Calculated properties

Calculations on the surface reaction CH<sub>2</sub>C(O)O* + O* ⟶ CHC(O)O* + OH* on the Ir(100) slab with optB88-vdW//rev-vdW-DF2 (remark: the same calculation in rev-vdW-DF2 missed its lab check) yield an E<sub>TS</sub> − E<sub>IS</sub>, with the reactants adsorbed separately as the initial state of 1.24 eV.